Simulation summary

compound & space group & case & method & remark & result \\
\hline
AlN & - & complex of a Li-for-Al substitution and an interstitial H atom, charge 0, spin 1/2, about Cs symmetry, nucleus: N with 3 Al at 1.89 to 1.93 Å and 1 Li at 2.10 Å, with the most spin & r2SCAN on HSE06 geometries & in a test radical the isotropic part was over 25% off the all-electron value & isotropic ¹⁴N hfcc 39.3 MHz; ¹⁴N anisotropic hyperfine constant b (A∥ = a + 2b) 32.7 MHz \\
c-BN & - & complex of a C-for-B substitution and an interstitial H atom, charge -1, spin 1/2, about Cs symmetry, nucleus: N with 3 B at 1.48 to 1.49 Å, 1.96 Å from the atom with the most spin & r2SCAN on HSE06 geometries & this charge is never the stable one; in a test radical the isotropic part was over 25% off the all-electron value & isotropic ¹⁴N hfcc 81.7 MHz; ¹⁴N anisotropic hyperfine constant b (A∥ = a + 2b) 14.1 MHz \\
wurtzite GaN & P63mc & Mo on Ga's site, charge +1, spin 1, about C3v symmetry, nucleus: N with 1 Mo at 1.97 Å and 3 Ga at 1.98 to 1.99 Å, 1.97 Å from the atom with the most spin, mean of 3 alike & HSE06 hybrid DFT & - & isotropic ¹⁴N hfcc -2.69 MHz; ¹⁴N anisotropic hyperfine constant b (A∥ = a + 2b) -0.85 MHz; ¹⁴N nuclear quadrupole coupling constant -0.48 MHz; asymmetry parameter η 0.49; spin-up minus spin-down electron count in the atom's Voronoi cell 0.055 electrons; s contribution to the site's PAW-sphere spin magnetisation -0.002 electrons \\